Calculated properties

Co4Mn2WMoP4 (space group Pm) by SevenNet-l3i5 (machine-learned potential) -> compression modulus 208 GPa
ordered Cd0.5Zn0.5S (space group P3m1), neutral Zn vacancy defect (VZn), periodic cell with 36 atoms by r2SCAN meta-GGA (remark: doubtful: the moment doesn't fit the electron count, so bands are partly filled on this k-mesh) -> calculated widest band gap in the vicinity of the Fermi level 1.913 eV, calculated occupied-unoccupied gap 0.000 eV
MoHfP2 (space group Imm2) by PET-OMat-S (machine-learned potential) -> formation energy per atom -0.9 eV per atom
Ti2SeS (space group Imm2) by DFT (PBE) -> volume 16 Å3/atom